Formula; Space group; System; Theory; Remark; Result
the reaction BHBr2* → BHBr* + Br* on W(110); -; -; optB88-vdW//rev-vdW-DF2; the same calculation in rev-vdW-DF2 missed its lab check; "energy barrier for the surface reaction from the adsorbed initial state 0.06 eV; transition-state energy relative to the gas-phase reactant -2.63 eV"
amorphous Si3N4 with 4.3 NH2 and 4.3 NH per nm²; -; "reaction N-H* + MoO2Cl2 → N-MoO2Cl* + HCl at a full inhibitor layer of butyltrihydroxysilane (bound by Si(nBu)(OH)3 + NH2* → SiC4H11O3* + NH3; 3.4 per nm²), less one molecule per cell,, 1.16 nm² cell"; optB88-vdW//r2SCAN+rVV10; "not checked against measurements; its edge-sharing tetrahedra may be unusually reactive; one patch of a glass that a learned potential made; the reference layer relaxed to a lower form; the separated products may be too high; the slab has a lower form"; reaction energy from the separated reactants to the separated products -0.07 eV
amorphous form of In₂O₃; -; "O atom (bonded to 4 In; 2.87 Å from the defect) at an O vacancy holding two H (charge 0; as two H on metals; the missing O was bonded to 4 In; nearest metals In at 2.0 Å, In at 2.1 Å, In at 2.9 Å, In at 3.2 Å and In at 3.6 Å)"; r²SCAN; "such values missed their lab check; a learned potential made the glass; the structure isn't a minimum in HSE06"; "¹⁷O NMR quadrupolar coupling parameter C_Q 2.13 MHz; quadrupole asymmetry parameter η 0.31"
3C-GaP; -; vacancy–vacancy complex (VGa–VP), ground-state configuration in each charge state; HSE; not checked against measurements; "variation in defect formation energy with Fermi level at the top of the valence band, charge state -2, isotropic volume change of -1.5% -193 meV; variation in defect formation energy with Fermi level at the top of the valence band, charge state -2, isotropic volume change of +1.5% 158 meV; formation energy shift for q = -2 at E_F = E_V under -2% in-plane biaxial strain on (001), energetically preferred orientation -644 meV; formation energy shift for q = -2 at E_F = E_V under +2% in-plane biaxial strain on (001), energetically preferred orientation -149 meV; change in defect formation energy at -1% strain under uniaxial stress along [110] for charge state -2, most favorable orientation, Fermi level at the VBM -275 meV; change in defect formation energy at +1% strain under uniaxial stress along [110] for charge state -2, most favorable orientation, Fermi level at the VBM -30 meV"
borophosphosilicate glass (Si₂₈B₆P₄O₇₅, B:P:Si = 3:2:14); -; reaction Si-O + H2O → Si-OH + H-O of one molecule with one Si-O bond, post-reaction structure for one scissile bond (1.62 Å, chosen for a low TS), attacked Si center bound to 4 O, leaving-group O to 2 Si at 144° to the scissile bond; r2SCAN+rVV10; the glass is a bond-switching model; "distance between the attacked Si and the leaving O 3.28 Å; distance from the molecule-derived O to the attacked Si site 1.61 Å; distance between the attacking molecule's oxygen and the transferring hydrogen 3.47 Å; d(O_leaving–H_transferred) 0.98 Å"
dissociative electron ionisation of an isolated GeH₂Cl molecule giving neutral GeH₂, Cl⁺ and 2 outgoing electrons; -; -; CCSD(T)//ωB97X-D3(BJ); not checked against measurements; thermochemical reaction threshold ΔE(0 K) 15.86 eV
lanthanum- and cerium-doped Pca2_1 HfO₂ with the two dopants on 12.5% and 6.25% of the cation sites respectively and 3.12% of the O sites vacant for charge compensation; -; zero stress, single Hf₂₆La₄Ce₂O₆₂ SQS cell, homogeneous polarization switching with polar and spacer layers interchanged; HSE06 on r2SCAN+rVV10 geometries; the polar phase is strongly distorted; calculated band gap (at the transition state) 3.57 eV
amorphous In-Ga-Zn oxide (In:Ga:Zn = 1:3:2); -; "In atom (bonded to 5 O; 3.45 Å from the defect) at an O vacancy (charge +2; the missing O was bonded to 1 In and 2 Ga; nearest metals Ga at 2.2 Å, In at 2.6 Å, Ga at 3.0 Å, Zn at 3.4 Å and In at 3.5 Å)"; r²SCAN; "not checked against measurements; a learned potential made the glass; includes a lasting rearrangement of the glass; without the cell's charged background, about 0.2 eV higher per unit of positive charge; with the core hole its sign may differ"; "In 1s BE shift (initial state only) vs. mean In BE of the defect-free film 0.17 eV; initial-state In 1s core-level shift (CLS) from the same atom's binding energy in the pristine structure 0.05 eV"
initial adduct of Al(CH₃)₃ with B(OH)(OSiH₃)₂ in their gas-phase reaction to form Al(OB(OSiH₃)₂)(CH₃)₂ and CH₄; -; "singlet; second reactant: a molecular model of boron's hydroxyl; surface modeled: silica"; PW6B95-D3(BJ)//ωB97X-D3(BJ); not checked against measurements; ΔH(298 K) relative to separated reactants -63.5 kJ mol⁻¹
Ir(111), with a quarter layer of O in fcc hollows (2×2); -; "C atom (in C3H5O; bonded to 2 H and 2 C) of reacted EtCOOH (split into C3H5O (on Ir and O) and OH (on Ir)), coverage 0.98 per nm²"; PBEsol ΔSCF on r2SCAN+rVV10 geometries; "its lab check passed, but had no case like this; other products may be lower"; binding energy of the C 1s photoemission line (zero at the Fermi level, calibrated using one measured line) 284.66 eV
gaseous NOI; -; name: iodooxonitrogen; ωB97X-D3(BJ); -; ZPVE 0.167 eV
cubic BAs; #216; substitutional chromium on the boron site (CrB); HSE; "less sure for a partly filled d or f shell; this method missed its lab check"; "(0/1+) CTL above the VBM 0.41 eV; (0/1+) CTL below the CBM 1.42 eV; (1-/0) CTL above the VBM 1.31 eV; (1-/0) CTL below the CBM 0.52 eV"